compound & method & dipole moment μ [D] \\
\hline
gaseous PtH(SiCl3)Cl2(CO)2 & ωB97X-D3(BJ) & 4.36 \\
gaseous B(CH3)2(OCH3) & ωB97X-D3(BJ) & 1.44 \\